Calculated properties

ZrNbC₂ (R3̄m) was studied in DFT (PBEsol), where its volume per atom equals 11.8 Å³/atom.